DFT results

PtHg2 [#123] (r2SCAN-relaxed structure) was studied in r2SCAN with spin–orbit coupling (remark: the lattice has imaginary phonons at 295 K in one or more functionals), where its Sharvin conductance per unit area through the (001) plane equals 0.509 ×10¹⁵ S/m², its Sharvin conductance per unit area through the (100) plane equals 0.533 ×10¹⁵ S/m², its Sharvin conductance per unit area through the (110) plane equals 0.657 ×10¹⁵ S/m², its Sharvin conductance per unit area through the (101) plane equals 0.488 ×10¹⁵ S/m² and its Sharvin conductance per unit area through the (111) plane equals 0.485 ×10¹⁵ S/m².

D024 HfPt3 [#194] (r2SCAN-relaxed structure) was studied in r2SCAN, where its Sharvin conductance per unit area through the (0001) plane equals 0.137 ×10¹⁵ S/m², its Sharvin conductance per unit area through the (10-10) plane equals 0.0871 ×10¹⁵ S/m², its Sharvin conductance per unit area through the (11-20) plane equals 0.0874 ×10¹⁵ S/m² and its Sharvin conductance per unit area through the (10-11) plane equals 0.101 ×10¹⁵ S/m².

Y2AlGe3 [#62] (geometry optimized at the r²SCAN level, axis convention b < a < c) was studied in r2SCAN with spin–orbit coupling, where its Sharvin conductance per unit area through the (001) plane equals 0.169 ×10¹⁵ S/m², its Sharvin conductance per unit area through the (100) plane equals 0.368 ×10¹⁵ S/m², its Sharvin conductance per unit area through the (010) plane equals 0.185 ×10¹⁵ S/m², its Sharvin conductance per unit area through the (110) plane equals 0.270 ×10¹⁵ S/m², its Sharvin conductance per unit area through the (101) plane equals 0.351 ×10¹⁵ S/m² and its Sharvin conductance per unit area through the (011) plane equals 0.183 ×10¹⁵ S/m².

Au3In [#59] (with b the longer of the a and b axes) was studied in LAK (remark: not checked against measurements), where its Sharvin conductance per unit area through the (111) plane equals 0.807 ×10¹⁵ S/m² and its direction-averaged specific Sharvin conductance equals 0.803 ×10¹⁵ S/m².

Within r2SCAN with spin–orbit coupling, ZrSn2 [Fddd] (r2SCAN structure, axes a < b < c) is found to have a Sharvin conductance per unit area through the (001) plane of 0.367 ×10¹⁵ S/m², a Sharvin conductance per unit area through the (100) plane of 0.450 ×10¹⁵ S/m², a Sharvin conductance per unit area through the (010) plane of 0.387 ×10¹⁵ S/m², a Sharvin conductance per unit area through the (110) plane of 0.433 ×10¹⁵ S/m², a Sharvin conductance per unit area through the (101) plane of 0.426 ×10¹⁵ S/m² and a Sharvin conductance per unit area through the (011) plane of 0.409 ×10¹⁵ S/m².

Within HSE06, LuOsB2 [#62] (geometry optimized at the r²SCAN level, axis convention b < a < c) is found to have a Sharvin conductance per unit area through the (111) plane of 0.186 ×10¹⁵ S/m².

Within r2SCAN, CsGa7 [#166] (r2SCAN-relaxed structure) is found to have a Sharvin conductance per unit area through the (0001) plane of 0.0571 ×10¹⁵ S/m², a Sharvin conductance per unit area through the (10-10) plane of 0.184 ×10¹⁵ S/m², a Sharvin conductance per unit area through the (11-20) plane of 0.185 ×10¹⁵ S/m² and a Sharvin conductance per unit area through the (10-11) plane of 0.181 ×10¹⁵ S/m².

PtBi2 [#61] (r²SCAN geometry, a < b < c setting) was studied in r2SCAN with spin–orbit coupling (remark: without dispersion, so weakly bound layers or chains may lie too far apart), where its Sharvin conductance per unit area through the (111) plane equals 0.106 ×10¹⁵ S/m².

BaPt [P63/mmc] (r2SCAN structure) was studied in r2SCAN, where its Sharvin conductance per unit area through the (0001) plane equals 0.143 ×10¹⁵ S/m², its Sharvin conductance per unit area through the (10-10) plane equals 0.143 ×10¹⁵ S/m², its Sharvin conductance per unit area through the (11-20) plane equals 0.143 ×10¹⁵ S/m² and its Sharvin conductance per unit area through the (10-11) plane equals 0.155 ×10¹⁵ S/m².

Within LAK, L12 Ni3Ge [#221] (r2SCAN-relaxed structure) is found to have a Sharvin conductance per unit area through the (001) plane of 0.301 ×10¹⁵ S/m², a Sharvin conductance per unit area through the (110) plane of 0.334 ×10¹⁵ S/m² and a Sharvin conductance per unit area through the (111) plane of 0.336 ×10¹⁵ S/m².

filled skutterudite LaOs4As12 (r2SCAN-relaxed structure) was studied in HSE06, where its Sharvin conductance per unit area through the (001) plane equals 0.217 ×10¹⁵ S/m², its Sharvin conductance per unit area through the (110) plane equals 0.220 ×10¹⁵ S/m² and its Sharvin conductance per unit area through the (111) plane equals 0.232 ×10¹⁵ S/m².

Li2PdAl [#216] was studied in HSE06 (remark: not checked against measurements), where its Sharvin conductance per unit area through the (001) plane equals 0.942 ×10¹⁵ S/m², its Sharvin conductance per unit area through the (110) plane equals 0.895 ×10¹⁵ S/m², its Sharvin conductance per unit area through the (111) plane equals 0.917 ×10¹⁵ S/m² and its direction-averaged specific Sharvin conductance equals 0.917 ×10¹⁵ S/m².

Within LAK, NbRhSi [#62] (geometry optimized at the r²SCAN level, axis convention b < a < c) is found to have a Sharvin conductance per unit area through the (001) plane of 0.138 ×10¹⁵ S/m², a Sharvin conductance per unit area through the (100) plane of 0.140 ×10¹⁵ S/m², a Sharvin conductance per unit area through the (010) plane of 0.162 ×10¹⁵ S/m², a Sharvin conductance per unit area through the (110) plane of 0.153 ×10¹⁵ S/m², a Sharvin conductance per unit area through the (101) plane of 0.135 ×10¹⁵ S/m² and a Sharvin conductance per unit area through the (011) plane of 0.160 ×10¹⁵ S/m².

Within r2SCAN with spin–orbit coupling, LaOs4B4 [#86] (r2SCAN-relaxed structure) is found to have a Sharvin conductance per unit area through the (001) plane of 0.383 ×10¹⁵ S/m², a Sharvin conductance per unit area through the (100) plane of 0.275 ×10¹⁵ S/m², a Sharvin conductance per unit area through the (110) plane of 0.271 ×10¹⁵ S/m², a Sharvin conductance per unit area through the (101) plane of 0.358 ×10¹⁵ S/m² and a Sharvin conductance per unit area through the (111) plane of 0.342 ×10¹⁵ S/m².

Mg2Ir5GeB2 [#127] (r2SCAN-relaxed structure) was studied in LAK, where its Sharvin conductance per unit area through the (001) plane equals 0.368 ×10¹⁵ S/m², its Sharvin conductance per unit area through the (100) plane equals 0.212 ×10¹⁵ S/m², its Sharvin conductance per unit area through the (110) plane equals 0.201 ×10¹⁵ S/m², its Sharvin conductance per unit area through the (101) plane equals 0.359 ×10¹⁵ S/m² and its Sharvin conductance per unit area through the (111) plane equals 0.351 ×10¹⁵ S/m².

ScPtGe [#62] (geometry optimized at the r²SCAN level, axis convention b < a < c) was studied in HSE06, where its Sharvin conductance per unit area through the (111) plane equals 0.473 ×10¹⁵ S/m².